KNdBe4P4 (0001) (space group P-3m1) was studied in r2SCAN meta-GGA, where its work function equals 1.29 eV. LaRh6InGe3 (space group P-6m2) was studied in r2SCAN meta-GGA, where its density equals 9.96 g/cm³, its cohesive energy equals 5.23 eV/atom and its states at Fermi level equals 0.346 per eV per atom. Within r²SCAN+rVV10, AuInCl6 (space group C2) is found to have a density of 4.17 g/cm³, an energy above competing phases of 34 meV/atom and a cohesive energy of 2.71 eV/atom. CsCu4TeSe2 (space group P4/nmm) was studied in r2SCAN meta-GGA, where its density equals 6.51 g/cm³, its cohesive energy equals 3.36 eV/atom and its states at Fermi level equals 0.506 per eV per atom. CsMgInF6 (space group Imma) was studied in HSE06 hybrid DFT, where its calculated least direct gap equals 7.02 eV. ilmenite-type ZnTiO3 was studied in r2SCAN meta-GGA, where its formation energy equals -2.65 eV/atom. Experimentally, it has a formation enthalpy of -309.1 kcal/mol (298 K). Within r2SCAN meta-GGA, MgRh6Ge4 (space group P-6m2) is found to have a formation energy of -0.57 eV/atom. Within r²SCAN energies of spin-polarised determinants, NV⁻ in 3C-SiC with back C at (−1.3, −2, 0)% strain is found to have a zero-spin state above the triplet of 0.12 eV. Li3VS4 (space group P-43m) was studied in the study of doping limits (r²SCAN+rVV10, against HSE06's band edges), where its p-type doping limit above the valence-band top equals 1.00 eV, its n-type doping limit below the conduction-band bottom equals 0.11 eV and its lower doping limit equals 0.11 eV. NaLaTi2O6 (space group P21/m) (compare: structure) was studied in DFT (PBEsol), where its volume in PBEsol equals 12.09 Å³ per atom and its formation energy in PBEsol equals -3.085 eV per atom. Within HSE06 hybrid DFT, LiYF4 (space group I41/a) is found to have a calculated least direct gap of 10.34 eV. Experiment gives it a band gap of 10.48 eV. Within r²SCAN+rVV10, Ba3PdO (space group Pnma) is found to have a volume of 29.3 Å³/atom.